DFT results

Calculations on Hf3TaPd2 (P4mm, tetragonal) with r2SCAN yield a theoretical density of 13.66 g cm⁻³, an average nearest-neighbor distance ⟨d_NN⟩ of 2.854 Å, a lattice parameter along the a axis of 3.156 Å, a lattice parameter c of 11.34 Å and an average Ta-site bond length (14 nearest neighbors) of 3.059 Å.
Calculations on La2Sc3P4As (Imm2, orthorhombic) with r2SCAN yield a theoretical density of 4.427 g cm⁻³, an average nearest-neighbor distance ⟨d_NN⟩ of 2.780 Å, a lattice parameter along the a axis of 3.999 Å, a b of 5.736 Å, a lattice parameter c of 20.00 Å and a La–neighbour distance averaged over the 6 closest atoms of 2.906 Å.
Calculations on manganese aluminum germanide (I4mm, tetragonal) with PBEsol yield a theoretical density of 6.717 g cm⁻³, an average nearest-neighbor distance ⟨d_NN⟩ of 2.511 Å, a lattice parameter along the a axis of 3.089 Å, a lattice parameter c of 8.009 Å and an average Ge-site bond length (14 nearest neighbors) of 2.728 Å. As measured, MnAlGe (tetragonal, P4/nmm) has a density of 5.65 g/cm³.
With r2SCAN, we obtain for TaZr3CN3 (P4mm, tetragonal) a theoretical density of 8.873 g cm⁻³, an average nearest-neighbor distance ⟨d_NN⟩ of 2.237 Å, a lattice parameter along the a axis of 3.234 Å, a lattice parameter c of 9.101 Å and an average Zr-site bond length (6 nearest neighbors) of 2.288 Å.
Calculations on BaScAl (P4/nmm) with r2SCAN yield a theoretical density of 3.476 g cm⁻³, an average nearest-neighbor distance ⟨d_NN⟩ of 3.153 Å, a lattice parameter along the a axis of 5.046 Å, a lattice parameter c of 7.854 Å and an average Al-site bond length (4 nearest neighbors) of 2.925 Å.
With r2SCAN, we obtain for Nb3TiRh2 (P4mm, tetragonal) a theoretical density of 8.998 g cm⁻³, an average nearest-neighbor distance ⟨d_NN⟩ of 2.723 Å, a lattice parameter along the a axis of 2.906 Å, a lattice parameter c of 11.64 Å and a mean first-shell distance ⟨R⟩ for the Nb site of 2.988 Å.
With r2SCAN, we obtain for Ti4W3Al (Pmmm, orthorhombic) a theoretical density of 10.01 g cm⁻³, an average nearest-neighbor distance ⟨d_NN⟩ of 2.685 Å, a lattice parameter along the a axis of 3.227 Å, a b of 4.536 Å, a lattice parameter c of 8.727 Å and a mean first-shell distance ⟨R⟩ for the Ti site of 2.897 Å.
Calculations on Ni2Ag2Zn (I4/mmm, tetragonal) with r2SCAN yield a theoretical density of 9.764 g cm⁻³, an average nearest-neighbor distance ⟨d_NN⟩ of 2.540 Å, a lattice parameter along the a axis of 2.812 Å, a lattice parameter c of 17.14 Å and an average Ni-site bond length (13 nearest neighbors) of 2.662 Å.
Calculations on B7PSb6 (I-4m2, tetragonal) with r2SCAN yield a theoretical density of 5.813 g cm⁻³, an average nearest-neighbor distance ⟨d_NN⟩ of 2.219 Å, a lattice parameter along the a axis of 3.640 Å, a lattice parameter c of 36.11 Å and an average B-site bond length (4 nearest neighbors) of 2.232 Å.
With PBEsol, we obtain for Pt3Pd3Ag3In2Si (Cmm2) a theoretical density of 12.94 g cm⁻³, an average nearest-neighbor distance ⟨d_NN⟩ of 2.623 Å, a lattice parameter along the a axis of 4.582 Å, a b of 14.00 Å, a lattice parameter c of 5.945 Å and an average Si-site bond length (12 nearest neighbors) of 2.785 Å.
Calculations on Al4PAsSb2 (Amm2) with r2SCAN yield a theoretical density of 3.745 g cm⁻³, an average nearest-neighbor distance ⟨d_NN⟩ of 2.493 Å, a lattice parameter along the a axis of 4.151 Å, a b of 8.302 Å, a lattice parameter c of 11.77 Å and an average Al-site bond length (4 nearest neighbors) of 2.547 Å.
Calculations on Mo2Sn3Pb (Fmm2, orthorhombic) with r2SCAN yield a theoretical density of 9.831 g cm⁻³, an average nearest-neighbor distance ⟨d_NN⟩ of 2.852 Å, a lattice parameter along the a axis of 5.441 Å, a b of 9.731 Å, a lattice parameter c of 9.636 Å and a Sn–neighbour distance averaged over the 15 closest atoms of 3.314 Å.
Calculations on Hf2TiC2 (R-3m, rhombohedral) with PBEsol yield a theoretical density of 10.49 g cm⁻³, an average nearest-neighbor distance ⟨d_NN⟩ of 2.205 Å, a lattice parameter along the a axis of 3.192 Å, a lattice parameter c of 23.08 Å and an average Ti-site bond length (6 nearest neighbors) of 2.222 Å.
With r2SCAN, we obtain for Zr2VC3 (I4/mmm) a theoretical density of 6.319 g cm⁻³, an average nearest-neighbor distance ⟨d_NN⟩ of 2.160 Å, a lattice parameter along the a axis of 3.237 Å, a lattice parameter c of 13.51 Å and an average V-site bond length (6 nearest neighbors) of 2.235 Å.
Calculations on NbAu3 (P63/mmc, hexagonal) with r2SCAN yield a theoretical density of 16.12 g cm⁻³, an average nearest-neighbor distance ⟨d_NN⟩ of 2.850 Å, a lattice parameter along the a axis of 5.951 Å, a lattice parameter c of 4.593 Å and an average Au-site bond length (12 nearest neighbors) of 2.925 Å.
With r2SCAN, we obtain for Li2AcAlTeSe2S (P1, triclinic) a theoretical density of 4.928 g cm⁻³, an average nearest-neighbor distance ⟨d_NN⟩ of 2.510 Å, a lattice parameter along the a axis of 6.247 Å, a b of 6.255 Å, a lattice parameter c of 6.481 Å and a Se–neighbour distance averaged over the 3 closest atoms of 2.539 Å.